DFT results

Task: estimate the PBEsol on r²SCAN geometries result for substitutional Ir on the Ti site in amorphous Ti$_{38}$B$_{25}$N$_{37}$ (mean over sites) (remark: not checked against measurements; a learned potential made the glass; sites were chosen for an easy hop of the host's atom).
Answer: migration barrier into a neighboring Ti vacancy 1.81 eV

Task: estimate the HSE06 hybrid DFT result for Er on Si's site in zinc-blende GeSi (F-43m) (ordered model, charge +1, Er relaxed off the site) (remark: rough, as its electronic state depends on the k-points).
Answer: erbium–germanium separation (2 closest Ge atoms neighbouring Er or its initial position) 2.69 angstrom, k$_{stretch}$(Er–Ge) for the 2 nearest Ge neighbouring Er or its starting site 6.3 eV/Å², interatomic distance between Er and the 3rd through 4th nearest of the germanium atoms neighboring it or its unrelaxed position 2.83 angstrom and Er–Ge stretching force constant for the 3rd to 4th nearest Ge among the neighbors of Er and of its initial site 5.1 eV/Å²

Task: estimate the DFT-LDA result for antipolar orthorhombic (Pbca) HfO2 with Sn on 3.12% of the cation sites and uncompensated vacancies on 3.12% of the O sites (stress-free, one quasi-random Hf31SnO62 cell) (remark: not checked against measurements).
Answer: energy referenced to the polar Pca21 structure -9.6 meV per formula unit

Task: estimate the r²SCAN+rVV10 result for an otherwise bare AlN(10-10) slab with adsorbed ClSiMe3 (coverage 1.08 per nm², intact) (remark: at best metastable, as a reacted form is lower in r2SCAN+rVV10).
Answer: net Bader charge of the adsorbate -0.05 e and vacuum-level change caused by the adsorbate -1.14 eV

Q: What does r2SCAN meta-GGA give for an O atom (bonded to 1 In and 2 Zn; to 2 In and 2 Zn without the defect; 3.07 Å from the defect) at an O vacancy (charge +2; the missing O was bonded to 2 In and 2 Zn; nearest metals Zn at 2.5 Å, Zn at 2.5 Å, In at 2.5 Å, In at 3.0 Å and Zn at 3.1 Å) in amorphous indium gallium zinc oxide with an atomic ratio of In:Ga:Zn = 2:1:3 (remark: not checked against measurements; a learned potential made the glass; without the cell's charged background, about 0.2 eV higher per unit of positive charge; with the core hole its sign may differ)?
A: The O 1s binding energy shift without final-state effects, relative to the O average in the defect-free film is -0.35 eV and the initial-state O 1s core-level binding energy shift relative to the same atom in the defect-free structure is 0.10 eV.

Task: estimate the r²SCAN+rVV10 result for H$_2$O on clean α-Al$_2$O$_3$(0001) (coverage 0.73 per nm², intact).
Answer: energy cost of deforming the surface to its adsorbed geometry 0.22 eV, energy cost of distorting the adsorbate from its free geometry to its adsorbed geometry 0.01 eV, interaction energy between the distorted adsorbate and distorted surface -1.66 eV, E$_{ads}$,nl (nonlocal dispersion part of the adsorption energy) -0.10 eV, adsorption-induced change in zero-point energy 0.11 eV and highest harmonic wavenumber of the adsorbate 3767 cm-1

Q: What does r²SCAN with semicore states give for an In atom (bonded to 6 O at 2.03 to 2.22 Å) in amorphous indium gallium zinc oxide with an atomic ratio of In:Ga:Zn = 2:1:1 (defect-free, quenched sample 3) (remark: such values missed their lab check, which had only other elements; a learned potential made the glass)?
A: The indium-115 quadrupolar coupling C_Q is -116 MHz.

Q: What does r²SCAN + Boltzmann transport give for L12 Al3Zr(111) roughened by a half-monolayer strip of its own atoms between two straight steps (steps about 15.0 Å apart, 174 Å² surface cell) (remark: this method missed its lab check on pure metals)?
A: The 1 − p, with p the Fuchs specularity parameter (0 for specular reflection) is 0.631, the (ρ$_{film}$ − ρ$_0$)·t/2 for a thick film with two identical surfaces, averaged over current directions is 11.08 μΩ cm nm, the thick-film resistivity increase times thickness per surface for current along [10-1], parallel to the steps is 9.38 μΩ cm nm and the Δρ·d per surface (thick-film limit, current along [1-21], across the steps) is 12.76 μΩ cm nm.